DFT results

crystal, case, functional, remark, "E(+4/+3) − E_V, with E_V of GaN [eV]"
Ga vacancy near the interface of Al2O3 on GaN(0001), "3.4 Å into GaN from interface 1, Ga-face GaN (0001) / Al₂O₃, 4-fold N coordination", TASK, one site in one model; one charge is only metastable; the defect moves or rebonds away from this site; includes a wider rearrangement of the stack; not converged with the cell's size; the same calculation in HSE06 missed its lab check, -0.14